With TASK, we obtain for ZnGa2SnO6 in R3 an electron effective mass of 0.27 electron masses.
Calculations on Sc5SiTe4 in I4/m, no. 87 (+1.5% biaxial strain in the (001) plane) with r2SCAN meta-GGA yield a volume of 25.3 Å³ per atom.
Calculations on ZrNi2Si2 in I4/mmm, no. 139 (+1% biaxial strain in the (100) plane) with HSE12 yield a density of states within about 0.2 eV of the Fermi level of 0.323 states/eV per atom, an energy relative to the unstrained cell of 2.718 meV/atom and a mean in-plane stress, positive in tension of 3.066 GPa.
With AM05, we obtain for PbGe7 in P-4m2, no. 115 (remark: doubtful: it includes the strain energy of another functional's geometry) a formation energy of 0.11 eV per atom.
Calculations on In4NSb3 in I222, no. 23 (at 8 GPa) with r2SCAN meta-GGA (remark: doubtful: the k-mesh, or the interpolation on it, may be too coarse) yield a density of states within about 0.2 eV of the Fermi level of 0.396 states/eV per atom.
Calculations on θ-Al2O3 in C2/m (+2.25% shear strain between [100] and [010]) with HSE06 hybrid DFT yield a calculated smallest direct gap of 6.882 eV, a hole mass (harmonic mean over directions) of 4.229 m_e, an energy relative to the unstrained cell of 1.934 meV/atom and a shear stress of 2.975 GPa. When unstrained Al2O3 (α, R-3c) is measured, the band gap is 8.8 eV (300 K).
With RPA@r2SCAN, we obtain for cubic molybdenum monocarbide in Fm-3m, no. 225 an energy relative to the WC type structure of 290.9 meV/atom.
Calculations on Ti2RuNi2Pt5 in P4/mmm with r2SCAN meta-GGA yield a magnetic moment of 0.28 μB per atom.
With r2SCAN meta-GGA, we obtain for In4N2PAs in Pmm2 (at 1.5 GPa) a lattice constant a of 3.875 Å, a lattice constant b of 7.764 Å, a lattice constant c of 5.438 Å, a density of 6.020 g/cm³, a mean distance to the nearest neighbour of 2.306 Å and a shortest distance from N to its first shell of neighbours of 2.234 Å.
With SevenNet-l3i5 (machine-learned potential), we obtain for CoPdAu2Sn4 in C2/m, no. 12 (-2.4% biaxial strain in the (100) plane, other dimensions held) an energy relative to the unstrained cell of 16.01 meV/atom and a mean in-plane stress, positive in tension of -5.356 GPa.
With DD-RSH-CAM, we obtain for C10H10F6ClN2P in C2/m (+3% shear strain between [100] and [010]) (remark: doubtful: the differences between the cells may be largely numerical noise or rounding) a calculated band gap of 7.62 eV.
Calculations on UPAs in P4/nmm, no. 129 with mBEEF (remark: doubtful) yield a volume of 19.2 Å³ per atom.
With r2SCAN meta-GGA, we obtain for InGaMgO4 in R3m (-1.6% biaxial strain in the (0001) plane) a calculated smallest direct gap of 2.971 eV.
Calculations on PtNb2Se6 in C2/m, no. 12 with DFT-LDA (remark: doubtful: it includes the strain energy of another functional's geometry) yield a formation energy of -0.70 eV per atom.
With TM, we obtain for bismuth oxytelluride in I4/mmm, no. 139 a density of states within about 0.2 eV of the Fermi level of 0.051 states/eV per atom.
Calculations on KInAs in C2/m with GGA-PBEsol yield a formation energy of -0.41 eV per atom.
Calculations on elpasolite Rb2NaNiF6 with GGA-PBEsol yield a formation energy of -2.39 eV per atom.
Calculations on Ni2In-type strontium fluoride in P63/mmc, no. 194 (at 3 GPa) with r2SCAN meta-GGA yield a calculated smallest direct gap of 7.236 eV.
With HSE06 hybrid DFT, we obtain for ordered Cs0.5K1.5S in P-4m2, no. 115 a lattice constant a of 5.406 Å, a lattice constant c of 7.642 Å, a density of 2.337 g/cm³ and a mean distance to the nearest neighbour of 3.289 Å.
Calculations on C22H19NOSe in P1 (at 3 GPa) with HSE06+D3(BJ) yield a calculated band gap of 2.91 eV.
Calculations on La2Ni2O7 in Fd-3m, no. 227 with GGA-PBEsol yield a lowest optical phonon at the zone centre (negative if imaginary) of -35.10 cm⁻¹.
With rVV10, we obtain for C16H4F6P2O2 in P-1, no. 2 a bulk modulus of 16 GPa.
Calculations on Y2InC in P63/mmc, no. 194 with r2SCAN+SOC yield a density of states within about 0.2 eV of the Fermi level of 0.676 states/eV per atom.
Calculations on Ti2CoNiGe2 in Pmc21, no. 26 (on the lattice of Ti2CoIrGe2) with PET-OMat-S (machine-learned potential) yield a shear modulus (Hill average) of 63.94 GPa, a Young's modulus (Hill average) of 163.5 GPa, a Poisson's ratio (Hill average) of 0.279, a longitudinal speed of sound in a polycrystal of 5.553 km/s, a transverse speed of sound in a polycrystal of 3.076 km/s and an elastic Debye temperature of 416.6 K.